Calculated properties

Compound	Case	Method	Remark	Result
clean NiSi(010) (Pnma setting, b the shortest axis)	N atom (bonded to 2 C and Si, and to Si of the surface) of intact adsorbed SiH3(NEt2), coverage 0.89 per nm²	PBEsol ΔSCF on r²SCAN+rVV10 geometries	its lab check passed, but had no case like this; the thin slab distorts; the surface is metastable, as it has a lower form	N 1s BE (vs. E_F, one-point calibration to experiment) 399.96 eV
(001)-oriented anatase TiO2 after surface hydroxylation (4.7 × 10¹⁴ terminal OH groups/cm²)	N atom (in C11H24N3Zr; bonded to 2 C and Zr; N-C 1.44 to 1.45 Å, N-Zr 2.11 Å) of reacted ZrCp(NMe2)3 (turned into C11H24N3Zr (with H from the slab, on O)), coverage 0.78 per nm²	r²SCAN ΔSCF on r²SCAN+rVV10 geometries	its lab check passed, but had no case like this; the real surface's full reconstruction is left out; other products may be lower	N 1s BE (vs. E_vac of the adsorbate-free surface, one-point calibration to experiment) 402.43 eV
β-Si3N4 (0001) with surface densities of 6.0 nm⁻² for NH2 and 6.0 nm⁻² for NH	N atom (in C6H18N3Zr; bonded to 2 H and Zr; accepting an H bond from N) of the adsorbed product of the step N-Zr(NEtMe)3* + NH3 → N-Zr(NH2)(NEtMe)2* + HNEtMe (earlier: Zr(NEtMe)4 binds at N-H and loses NEtMe as HNEtMe), coverage 0.67 per nm²	HSE06 ΔSCF on r²SCAN+rVV10 geometries	its lab check passed, but had no case like this; the product may have lower forms	N 1s BE (vs. E_vac of the adsorbate-free surface, one-point calibration to experiment) 401.12 eV; N 1s chemical shift referenced to the substrate's own N 1s line 0.69 eV
TaN(100) (cubic, clean, distorted)	N atom (bonded to 2 C and Hf) of intact adsorbed Hf(NMe2)4, coverage 0.65 per nm²	r²SCAN ΔSCF on r²SCAN+rVV10 geometries	its lab check passed, but had no case like this; the thin slab distorts; the surface is metastable, as it has a lower form; the slab is probably too thin, so it may be 0.4 eV off; the hole is probably overscreened in this small cell; a charge-transfer final state, so the main line may lie higher	N 1s BE (vs. E_F, one-point calibration to experiment) 399.19 eV; N 1s chemical shift referenced to the substrate's own N 1s line 0.77 eV; N 1s final-state shift vs. the substrate line 1.70 eV
SiO2 (amorphous, dried, strained and exposed Si, free OH: 1.4/nm²)	N atom (bonded to 2 C and Zr, and to Si of the surface; one of 2 alike) of intact adsorbed Zr(NMe2)4, coverage 0.69 per nm²	HSE06 ΔSCF on r²SCAN+rVV10 geometries	its lab check passed, but had no case like this; one small patch, and a learned potential made the glass; the surface is metastable, as it has a lower form	N 1s BE (vs. E_vac of the adsorbate-free surface, one-point calibration to experiment) 405.11 eV
fluorinated monoclinic HfO2(-111), with 18.3 F per nm²	N atom (bonded to 2 C and Ta, and to Hf of the surface; N-C 1.48 to 1.49 Å, N-Ta 2.26 Å, N-surface Hf 2.28 Å) of intact adsorbed Ta(NMe2)5, coverage 0.76 per nm²	HSE06 ΔSCF on r²SCAN+rVV10 geometries	its lab check passed, but had no case like this; the surface is metastable, as it has a lower form; a bond of the surface opens	N 1s BE (vs. E_vac of the adsorbate-free surface, one-point calibration to experiment) 405.68 eV
Si(100)-(2×1), with one H on each dimer atom	N atom (in C4H12N2Sb; bonded to 2 C and Sb; one of 2 alike) of the adsorbed product of the step Si-H* + Sb(NMe2)3 → Si-Sb(NMe2)2* + HNMe2, coverage 0.85 per nm²	r²SCAN ΔSCF on r²SCAN+rVV10 geometries	its lab check passed, but had no case like this; the product may have lower forms; less sure, as electrons probably drifted into a level that the hole pulls down	N 1s BE (vs. E_vac of the adsorbate-free surface, one-point calibration to experiment) 402.41 eV
AlN (10-10) face with all top aluminum sites singly occupied by NH2 and all top nitrogen sites singly occupied by hydrogen	surface N atom (bonded to H and Al, and to Si of the adsorbate; accepting an H bond from N, donating an H bond to N; level with the adsorbate-free surface's top heavy atom) beside the adsorbed product of the step N-H* + SiH3(NiPr2) → N-SiH3* + HNiPr2, coverage 1.08 per nm²	HSE06 ΔSCF on r²SCAN+rVV10 geometries	its lab check passed, but had no case like this; the product may have lower forms	N 1s BE (vs. E_vac of the adsorbate-free surface, one-point calibration to experiment) 401.48 eV; N 1s chemical shift referenced to the substrate's own N 1s line 0.54 eV
pristine Cu(111)	N atom (bonded to 2 C and P; one of 3 alike) of intact adsorbed P(NMe2)3, coverage 1.14 per nm²	PBEsol ΔSCF on r²SCAN+rVV10 geometries	its lab check passed, but had no case like this; the hole is probably overscreened in this small cell	N 1s BE (vs. E_F, one-point calibration to experiment) 399.46 eV
hydroxylated β-Ga2O3(010), with 5.8 terminal OH and 5.8 bridging OH per nm²	N atom (in C4H13N2OSn; bonded to 2 C and Sn, and to Ga of the surface) of the adsorbed product of the step O-Sn(NMe2)3* + H2O → O-Sn(NMe2)2(OH)* + HNMe2 (earlier: Sn(NMe2)4 binds at O-H and loses NMe2 as HNMe2), coverage 0.73 per nm²	r²SCAN ΔSCF on r²SCAN+rVV10 geometries	its lab check passed, but had no case like this; the product may have lower forms	N 1s BE (vs. E_vac of the adsorbate-free surface, one-point calibration to experiment) 403.80 eV
hydroxylated monoclinic ZrO2(-111), with 4.5 bridging OH per nm²	N atom (bonded to H, C and Si, and to Zr of the surface) of intact adsorbed SiH2(NHtBu)2, coverage 0.75 per nm²	PBEsol ΔSCF on r²SCAN+rVV10 geometries	its lab check passed, but had no case like this; a bond of the surface opens	N 1s BE (vs. E_vac of the adsorbate-free surface, one-point calibration to experiment) 403.09 eV
TiN(111) with NH adsorbed at 100% of the lattice positions that the next N atoms would occupy	surface N atom (bonded to H and 3 Ti, and to Ti of the adsorbate; level with the adsorbate-free surface's top heavy atom; one of 2 alike) beside the adsorbed product of the step N-Ti(NEtMe)3* + NH3 → N-Ti(NH2)(NEtMe)2* + HNEtMe (earlier: Ti(NEtMe)4 binds at N-H and loses NEtMe as HNEtMe), coverage 1.08 per nm²	RPBE ΔSCF on r²SCAN+rVV10 geometries	its lab check passed, but had no case like this; an idealized termination; the product may have lower forms	N 1s BE (vs. E_F, one-point calibration to experiment) 396.68 eV; N 1s chemical shift referenced to the substrate's own N 1s line -0.54 eV